With r2SCAN+rVV10, we obtain for the reaction Si-C + HCl → Si-Cl + H-C of one molecule with one Si-C bond in a-SiOCN containing 11 at.% H (Si40O40N18C10H14 cell) (after reaction, 2.02 Å bond chosen as representative, attacked site SiO_2C_2, leaving C bound to 4 Si at 100°, 110° and 122° to the reacting bond) (remark: the glass is a bond-switching model; other bonds change too) a d(Si–C) between the attacked and leaving atoms of 3.76 angstrom, a d(Si–Cl) between the attacked atom and the Cl from the molecule of 2.27 angstrom, a Cl–H distance (Cl from the molecule, H the transferred atom) of 3.96 angstrom and a separation between the departing carbon and the hydrogen being transferred of 1.11 angstrom.